DFT results

RPBE run on ZrC, (001) film, about 9 Å thick, with Hf for the outermost Zr finished: work function = 3.72 eV
DFT-PBE run on VWN₂ (Imm2), (100) surface plane, 7.1 Å film finished: work function = 4.49 eV
DFT-PBEsol run on LiNbO3-type LiOsO3 (R3c), (11-20) surface, 5.0 Å film finished: work function = 5.20 eV
DFT-r2SCAN run on RuAl₂, (101̄0)-oriented film, about 15 Å thick ({211} on the underlying cubic axes), with Ge for the outermost Al finished: work function = 4.63 eV
DFT-PBEsol run on TiN, (11-20) film, about 7 Å thick finished: work function = 3.90 eV
AM05 run on WC-type MoN, (112̄0) surface plane, 8.6 Å film finished: work function = 4.37 eV [experiment: MoN (phase not stated): work function 5.33 eV (capacitor top electrode material)]
r²SCAN+rVV10 run on ReSSe (P-3m1), sheet, 1 layer (remark: doubtful) finished: work function = 4.41 eV
DFT-PBEsol run on YAlGe (Cmcm), (010) surface plane, 10.3 Å film finished: work function = 2.55 eV
rSCAN run on Ru₂Al₃, (001)-oriented film, about 14 Å thick, with Ge for the outermost Al finished: work function = 4.61 eV
LAK run on HfSnS₂Se₂ (Pm), nanosheet, 3 layers (remark: doubtful) finished: work function = 5.99 eV
DFT-PBEsol run on Ti5VC6 (C2/m), (010) surface, 13.6 Å film finished: work function = 3.72 eV
DFT-r2SCAN run on WN (P6₃mc), (101̄0) surface plane, 7.5 Å film finished: work function = 4.35 eV [experiment: WN (phase not stated): work function 5 eV (capacitor top electrode material)]